{"compound": "Ca2 Mg1 Pt2", "space_group": "Immm", "method": "DFT-r2SCAN", "vibrational free energy (50 K) [meV/atom]": 27, "vibrational free energy (100 K) [meV/atom]": 22, "vibrational free energy (200 K) [meV/atom]": 0.0, "vibrational free energy (298 K) [meV/atom]": -34, "vibrational free energy (600 K) [meV/atom]": -180, "vibrational free energy (1000 K) [meV/atom]": -433}
{"compound": "CaSi2B2O8", "space_group": "Pnma", "method": "DFT-r2SCAN", "vibrational free energy (50 K) [meV/atom]": 109, "vibrational free energy (100 K) [meV/atom]": 108, "vibrational free energy (200 K) [meV/atom]": 103, "vibrational free energy (298 K) [meV/atom]": 93, "vibrational free energy (600 K) [meV/atom]": 36, "vibrational free energy (1000 K) [meV/atom]": -89}
{"compound": "Au1 Ga2", "space_group": "Fm-3m", "method": "DFT-r2SCAN", "vibrational free energy (50 K) [meV/atom]": 21, "vibrational free energy (100 K) [meV/atom]": 14, "vibrational free energy (200 K) [meV/atom]": -13, "vibrational free energy (298 K) [meV/atom]": -51, "vibrational free energy (600 K) [meV/atom]": -213, "vibrational free energy (1000 K) [meV/atom]": -488}
{"compound": "Ca1 Mo1 O4", "space_group": "I41/amd", "method": "DFT-r2SCAN", "vibrational free energy (50 K) [meV/atom]": 68, "vibrational free energy (100 K) [meV/atom]": 66, "vibrational free energy (200 K) [meV/atom]": 54, "vibrational free energy (298 K) [meV/atom]": 35, "vibrational free energy (600 K) [meV/atom]": -61, "vibrational free energy (1000 K) [meV/atom]": -241}